free-standing (112) slab of tetragonal (P42/nmc) HfO₂ with 8 cation layers, orientation given for a 3.6 × 3.6 × 5.2 Å bulk cell, top and bottom each with 1 × (O exchanged for 2 F) per 36 Å² | one-shot HSE06 on r²SCAN+rVV10 orbitals and geometries (remark: not checked against measurements) | energy of the crystal that it was cut from relative to the bulk monoclinic (P21/c) phase: 155.5 meV per cation
slab model of the orthorhombic Pca21 Hf₀.₅Zr₀.₅O₂ (101) surface (free-standing, 8 cation layers), spontaneous polarization along c, Hf and Zr on alternating atomic planes, 2:1 F-for-O exchange, 3 O replaced per 37 Å² of each surface | r²SCAN+rVV10 (remark: not checked against measurements) | energy of the crystal that it was cut from relative to the bulk monoclinic (P21/c) phase: 38.7 meV per cation | vacuum level at the polarization's positive face minus that at its negative face: -0.96 eV | change in ionisation energy from the bare film (from the bulk band edge, mean of both faces): 2.72 eV
a free-standing (001) film of 6 cation layers cut from tetragonal (P42/nmc) ZrO2, indexed on a 3.6 × 3.6 × 5.2 Å cell, in-plane lattice relaxed, with areas as cut, bare | LDA on r²SCAN+rVV10 geometries (remark: not checked against measurements) | energy of the crystal that it was cut from relative to the bulk monoclinic (P21/c) phase: 54.7 meV per cation